Calculated properties

interstitial H near the interface of Si3N4 on Si(111) (0.3 Å into the Si from interface 1, bonded to 1 N at charge +1, bonded to 1 Si at charge -1, Fermi level at the VBM of Si, against H2 molecules) was studied in hybrid DFT (HSE06) (remark: one site in one model; not checked against measurements), where its formation energy of the 0 charge state equals 0.98 eV and its formation energy of the -1 charge state equals 2.30 eV.
Within LAK on r²SCAN geometries, an O atom (bonded to 3 In and 1 Ga; 3.63 Å from the defect) at an O vacancy holding two H (charge 0; as two H on metals; the missing O was bonded to 1 In and 2 Ga; nearest metals Ga at 1.9 Å, Ga at 2.0 Å, In at 2.5 Å, In at 3.1 Å and In at 3.3 Å) in amorphous In-Ga mixed oxide with a molar In-to-Ga ratio of 2:1 (remark: such values missed their lab check; a learned potential made the glass) is found to have a NQCC C_Q for ¹⁷O of 1.92 MHz.
Within DFT (r2SCAN), the (S_C + C_i) complex in 4H-carborundum (at a hexagonal (h) C lattice site, total spin moment 1 μB in the +1 charge state and 0 μB in the 0 charge state, a metastable rather than ground state in the 0 charge state) (remark: such values missed their lab check) is found to have a ΔE_rel at q = +1, initial geometry q = 0 of 0.54 eV, a Huang–Rhys factor in charge state +1, starting from the geometry of charge state 0 of 14, an accepting-mode phonon energy ħΩ for charge state +1, along the +1/0 configuration coordinate of 34 meV, a ΔE_rel at q = 0, initial geometry q = +1 of 0.48 eV, a Huang–Rhys factor in charge state 0, starting from the geometry of charge state +1 of 9.4 and an accepting-mode phonon energy ħΩ for charge state 0, along the +1/0 configuration coordinate of 44 meV.
an O vacancy near the interface of SiO2 on Si3N4 (model 2) (5.4 Å into the amorphous SiO2 from interface 1, at a site bonded to 2 Si) was studied in hybrid DFT (HSE06) (remark: one site in one model; its rebonding leaves an atom further out short of a bond), where its M_tot (spin) for charge state +2 equals 0.00 μB and its d_min(Si–Si) across the vacancy, q = +2 equals 4.20 Å.
The reaction Ti(NMe2)4 → Ti(NMe2)3* + NMe2* (dissociative adsorption) on clean (110) surface of RuO2 (1.18 nm² supercell) was studied in RPBE//r²SCAN+rVV10 (remark: not checked against measurements; its electronic state is in doubt; r2SCAN+rVV10's magnetism here may be an artefact), where its adsorption energy before reaction (negative if bound) equals 1.08 eV and its energy of reaction from isolated reactants to product, at the best site identified equals -1.06 eV.
Within DFT (r2SCAN), a Zn atom (neighbours O at 1.90, 1.93 and 1.99 Å; H at 1.71 Å; nearest metal Zn at 2.90 Å; 1.71 Å from the defect) at an O vacancy holding one H (charge 0; as H on metal; the missing O was bonded to 1 Ga and 2 Zn; nearest metals Zn at 1.7 Å, Ga at 1.9 Å, Zn at 2.3 Å, Zn at 3.2 Å and Zn at 3.4 Å) in amorphous Ga-Zn oxide (Ga:Zn = 1:2) (remark: a learned potential made the glass; it may ionize in a larger cell; this form is never the stable one in HSE06) is found to have a s-like net spin within the atom's PAW radius of 0.010 electrons, a p-orbital spin population in the atom's PAW sphere of 0.015 electrons and an on-site d spin population (PAW sphere) of 0.008 electrons.
aqueous Si–N bond cleavage in SiF3-NHSiH3 (Si3N4 cluster model) by H2O with the assistance of H2SO4 (extra explicit H2O: 3, etchant: 1 mol/L, preassociated, mechanism: associative) was studied in r²SCAN-D4/SMD//B3LYP-D4 (remark: this method missed its lab check; no saddle was found, so a constrained structure stands in for it; in ωB97M-V/SMD it lies below a neighboring minimum, so is no barrier from that side), where its Gibbs free energy of the first transition state (Si-O bond formation and H transfer) relative to the separated reactants at 25 °C equals 33.0 kJ/mol.
Within DFT (r2SCAN), an O atom (bonded to 3 In; 2.67 Å from the defect) at an O vacancy (charge 0; the missing O was bonded to 3 In; nearest metals In at 1.9 Å, In at 2.0 Å, In at 2.3 Å, In at 2.5 Å and In at 3.4 Å) in amorphous In2O3 (remark: not checked against measurements; a learned potential made the glass; it may ionize in a larger cell; includes a lasting rearrangement of the glass; with the core hole its sign may differ) is found to have an initial-state O 1s binding energy relative to the average for oxygen in the defect-free film of 0.29 eV and a ΔEB(O 1s, initial state) with respect to the same site in the defect-free cell of 0.53 eV.
a shorted metal/ferroelectric/metal capacitor with a tetragonal PbTiO3 (001) film (space group P4mm) between a SrO-ended SrRuO3(001) bottom contact and a Pd(001) top contact (17 cation planes, TiO2-terminated, cubic perovskite SrRuO3 and fcc Pd electrodes strained to the film, abrupt single-domain model, P down, planes numbered from the top interface) was studied in r²SCAN+rVV10 (remark: not checked against measurements), where its cation–anion polar displacement along the film normal in cation plane 7 equals 0.25 Å, its cation–anion polar displacement along the film normal in cation plane 8 equals 0.32 Å, its cation–anion polar displacement along the film normal in cation plane 9 equals 0.25 Å, its cation–anion polar displacement along the film normal in cation plane 10 equals 0.32 Å, its cation–anion polar displacement along the film normal in cation plane 11 equals 0.25 Å and its cation–anion polar displacement along the film normal in cation plane 12 equals 0.32 Å.
Within hybrid DFT (HSE06), Ce_Hf in monoclinic hafnium(IV) oxide (remark: a further charge may be stable; not checked against measurements) is found to have a highest stable charge state of 0.00 e and a lowest stable net charge of -1 e.
Within DFT (r2SCAN), an O atom (neighbours Ga at 1.85 Å (which has 4 O), Ga at 1.97 Å (5 O), In at 2.07 Å (4 O)) in amorphous In-Ga mixed oxide with a molar In-to-Ga ratio of 1:5 (no defects, quench #7) (remark: not checked against measurements; a learned potential made the glass) is found to have an initial-state O 1s binding energy relative to the average for oxygen in the defect-free film of 0.29 eV.
A C atom (in a molecule with no bond to the surface; bonded to H, O and 2 C) of intact adsorbed iPrOH on a-Si3N4 with 4.3 NH2 sites and 4.3 NH sites per nm² of surface (θ = 0.86 nm⁻²) was studied in r²SCAN ΔSCF on r²SCAN+rVV10 geometries (remark: not checked against measurements; one small patch, and a learned potential made the glass; the surface is metastable, as it has a lower form), where its C 1s ΔBE relative to C bonded to H, O and 2 C in gaseous isopropyl alcohol equals -1.47 eV, its initial-state part of the C 1s shift (relative to C bonded to H, O and 2 C in gaseous iPrOH) equals -0.33 eV and its final-state (screening) part of the C 1s shift (relative to C bonded to H, O and 2 C in gaseous iPrOH) equals -1.14 eV.
the second transition state in the aqueous cleavage of the Si-N bond of Si(OSiH3)3-NHSiH3 (a cluster model of silicon oxynitride) by HF with H3PO4 (3 further explicit waters, etchant at 1 mol/L, its parts already together, associative path; at this point: Si-N breaks) was studied in ωB97M-V/SMD//B3LYP-D4, where its Si-N Wiberg bond order (bond to the leaving group) equals 0.18, its IAO partial charge of the central Si equals 1.95 e and its IAO partial charge of the leaving nitrogen atom equals -0.98 e.
Within CCSD(T)//ωB97X-D3(BJ), gaseous VEtCl3 (name: trichloro(ethyl)vanadium) (remark: not checked against measurements; spin-contaminated) is found to have a vertical electron detachment energy of the anion of 3.64 eV.
Within r²SCAN on HSE06 geometries, C on N's site next to interstitial H in BN (space group F-43m) (charge -1, spin 1/2, about Cs symmetry, nucleus: N with 4 B at 1.54 to 1.58 Å, 3.65 Å from the atom with the most spin) (remark: this charge is never the stable one; in a test radical the isotropic part was over 25% off the all-electron value) is found to have an a_iso(¹⁴N) of 18.2 MHz and an axial part b of the ¹⁴N hyperfine interaction (A∥ = a_iso + 2b) of 0.63 MHz.
Rh substituting for one W atom at a depth of 3.1 Å in Si-terminated tetragonal WSi2(112) was studied in rev-vdW-DF2 (remark: this method missed its lab check on pure metals), where its Rh_W defect formation energy with chemical potentials from solid Rh and solid W equals -0.25 eV and its segregation energy E_seg with respect to the same type of site at a depth of 5.1 Å (negative if this site is favoured) equals -0.31 eV.
the Cl_O defect in amorphous InGaZnO4 with a low mass density of 5.24 g cm⁻³ (charge +1, as a chloride ion, with Cl bonded to Zn at 2.33 Å, In at 2.72 Å, In at 2.83 Å) was studied in DFT (r2SCAN) (remark: a learned potential made the glass; it settled at another place or with other bonds), where its highest harmonic frequency from a partial Hessian of the defect atoms only equals 256 cm⁻¹ and its QTAIM charge of that Cl atom equals -0.69 e.
Cu(hfac)(cod) adsorbed on Al-terminated θ-CuAl2(001) precovered with 15.9 Al per nm² (1.83 nm² cell, cod: 1,5-cyclooctadiene, hfac: hexafluoroacetylacetonate) was studied in RPBE//rev-vdW-DF2 (remark: the same calculation in rev-vdW-DF2 missed its lab check on clean surfaces; the surface itself rearranges; a bond is so stretched that an adsorbate may be little more than its pieces; an adsorbed state may be short-lived; it may split as it lands; the clean surface was searched harder than the layer), where its ΔE_ads relative to the clean surface (positive = weaker adsorption) equals -0.08 eV.
a single Co adatom on Mo(110) with Pb in a quarter of its top layer was studied in transition-state theory on PBEsol with r²SCAN+rVV10's prefactor (remark: not checked against measurements; the adatom is metastable, as it's lower once it enters or rearranges the surface; the added element's arrangement is assumed; the prefactor is assumed, and may be tenfold off), where its exchange rate per path with a surface atom at 25 °C equals 1.4e-06 s⁻¹, its exchange rate per path with a surface atom at 100 °C equals 0.0072 s⁻¹, its exchange rate per path with a surface atom at 250 °C equals 120 s⁻¹ and its exchange rate per path with a surface atom at 400 °C equals 26000 s⁻¹.
Within rev-vdW-DF2 with spin-orbit coupling, an antiparallel bilayer of H-WTe2 on ZrS2 in AbC AcA stacking (registry given bottom first, anions in caps, strained to a shared lattice constant a) (remark: not checked against measurements; rough, as the gap is nearly or fully closed) is found to have a valence-band maximum (VBM) at K vs. vacuum above the slab of -4.693 eV, a layer-projected weight of the valence band maximum (VBM) on layer 1 from the bottom of 0.00 %, a layer-projected weight of the valence band maximum (VBM) on layer 2 from the bottom of 100 %, a conduction band edge at M with respect to the vacuum level above the slab of -4.937 eV, a layer-projected weight of the conduction band minimum (CBM) on layer 1 from the bottom of 98 % and a layer-projected weight of the conduction band minimum (CBM) on layer 2 from the bottom of 2 %.
neutral Si–Ge bond hydrolysis in Si(GeH3)(OH)2–GeH3 (SiGe cluster model) in water (pure water, 4 explicit water molecules added, via the associative pathway) was studied in LC-ωPBE-D3(BJ)/SMD//B3LYP-D4 (remark: this method missed its lab check; ωB97M-V's barriers for Ge and SiGe are far above those from measured etch rates), where its free energy of activation ΔG_act (25 °C, max. rise from reactants or any prior minimum) equals 85.5 kJ/mol and its log10(k_Eyring/s⁻¹) per bond at 25 °C in pure water equals -2.2.
a freestanding (001)-oriented Hf0.5Zr0.5O2 thin film 4 cation layers thick, cut from the ferroelectric orthorhombic Pca2_1 phase (polarization along the c axis, alternating Hf/Zr layers, coverage of 2 H2O per 26 Å² on each surface) was studied in one-shot HSE06 on r²SCAN+rVV10 orbitals and geometries (remark: not checked against measurements; it may have no barrier to the lower form; sensitive to the arrangement of H; only metastable; the k-mesh can miss a band edge), where its electron affinity χ of the positively poled surface, referenced to the bulk conduction band minimum equals -0.28 eV and its bulk-based EA of the negatively polarized surface equals 0.29 eV.
Within RPBE, Pt at the fcc Rh Σ5 (210)[001] symmetric tilt GB (1 solute atom per 0.81 nm²) (remark: the same calculation in r2SCAN missed its lab check) is found to have a segregation energy at the most stable site, relative to a substitutional site in bulk Rh (negative = favorable segregation) of -0.25 eV.
Within rev-vdW-DF2, substitutional Zr at the Si site 5.4 Å below the Sc-terminated ScSi(010) surface (axis convention c < a < b) (remark: run without spin, though it may be magnetic) is found to have a vertical offset of Zr above the highest atoms of the clean substrate of -5.11 Å, an off-site relaxation distance of zirconium of 0.28 Å, a nearest Zr–Si separation of 2.64 Å, a nearest Zr–Sc separation of 2.78 Å, a net Bader charge of Zr of -0.18 e and a maximum atomic displacement d_max in the host of 0.30 Å.
Within HISS + transition-state theory with a kT/h prefactor, an O vacancy near the interface of SiO2 on Si(001) (model 3) (2.0 Å into the amorphous SiO2 from interface 1, total charge +1, reaction: among the atoms of Si-H-Si, a step that breaks Si-H and forms Si-Si and O-H) (remark: one path at one site in one model; a more direct path may be much lower; not checked against measurements) is found to have a log₁₀ of the forward reaction rate (s⁻¹) including zero-point energy at 125 °C of -24.1 and a log₁₀ of the forward reaction rate (s⁻¹) including zero-point energy at 400 °C of -8.8.
Within PBEsol on r²SCAN geometries, an interstitial Y in p-OSG (SiCOH), CH3/Si = 2/3 (energetically preferred site of each cell, arithmetic mean over cells) (remark: not checked against measurements; the glass is a bond-switching model) is found to have a (2+/+) CTL above the VBM of 0.77 eV and a (+/0) CTL above the VBM of 4.54 eV.
Cu_La in A-lanthanum sesquioxide was studied in DD-RSH-CAM, where its nearest-neighbour Cu–O distance, charge state +4 equals 1.90 Å, its Cu dopant offset from the lattice site at q = +4 equals 0.89 Å, its nearest-neighbour Cu–O distance, charge state +3 equals 1.90 Å, its Cu dopant offset from the lattice site at q = +3 equals 0.92 Å, its nearest-neighbour Cu–O distance, charge state +1 equals 1.93 Å and its Cu dopant offset from the lattice site at q = +1 equals 0.87 Å.
Within ωB97M-V/SMD//B3LYP-D4, the aqueous cleavage of the Si-B bond of SiF3-BH3⁻ (a cluster model of boron-doped silicon) by HF (3 additional explicit H₂O, etchant at 1 mol L⁻¹, associative reaction path) (remark: this method missed its lab check; in ωB97M-V/SMD it lies below a neighboring minimum, so is no barrier from that side) is found to have a Gibbs free energy of the first transition state (Si-F bond formation and H transfer) relative to the separated reactants at 25 °C of 75.4 kJ/mol.
Within binary-encounter-Bethe (BEB) theory on G0W0 levels//ωB97X-D3(BJ), gaseous InCl(NMe2) (name: chloro(dimethylamido)indium) (remark: not checked against measurements) is found to have a k_ion (Maxwellian electrons, kBT = 2 eV) of 7.5e-16 m³/s, a k_ion (Maxwellian electrons, kBT = 3 eV) of 5.1e-15 m³/s, a k_ion (Maxwellian electrons, kBT = 5 eV) of 2.8e-14 m³/s and a k_ion (Maxwellian electrons, kBT = 10 eV) of 1.3e-13 m³/s.
The band of the antisymmetric C-H stretch of CH3 bonded to Si (6 modes per cell) at the reacting site before the step O-SiMe3* + Sn(NMe2)4 → O-Sn(NMe2)3* + SiMe3(NMe2) (earlier: SiMe3(NMe2) binds at O-H and loses NMe2 as HNMe2) on low-cristobalite SiO2(101) (single-silanol coverage: 4.9 nm⁻²) (1.6 nm² surface cell) was studied in r²SCAN+rVV10 (remark: not checked against measurements), where its infrared intensity per cell for polarization perpendicular to the surface equals 17 km/mol.
The (As_N + Zn_Ga) complex in hexagonal gallium mononitride (q = +1) was studied in DFT (r2SCAN) (remark: the ground state's spin is unsure), where its 2-atom average of the N net atomic charge (Bader) at 4.3 Å from the defect center equals -1.57 e.
the gas-phase dissociative electron attachment e⁻ + GaMe3(thf) → GaMe2(thf)⁻ (as loosely held pieces) + CH3 (thf: tetrahydrofuran) was studied in r²SCAN-D4//ωB97X-D3(BJ) (remark: not checked against measurements), where its thermochemical threshold at 0 K equals 2.46 eV.